DFT results

Task: estimate the HSE06 result for a-S0.67Ge0.18Si0.15 (remark: a learned potential made the glass).
Answer: theoretical E_gap (excl. tail states) 3.29 eV

Q: What does r²SCAN with HSE06's shift give for a-Si0.5K0.26Na0.18Mg0.06O1.28 (remark: a learned potential made the glass)?
A: The theoretical Tauc gap is 5.48 eV and the index of refraction (n) for 633 nm light is 1.505.

Q: What does r2SCAN give for amorphous silicon aluminum yttrium oxynitride (Al/(Si+Al+Y) = 0.26, Y/(Si+Al+Y) = 0.2, N/(N+O) = 0.54) (remark: a learned potential made the glass)?
A: The static dielectric constant is 11.1.

Task: estimate the r²SCAN with HSE06's shift result for a-S0.45Te0.45Ge0.05Si0.05 (remark: a learned potential made the glass).
Answer: index of refraction (n) for 1550 nm light 3.373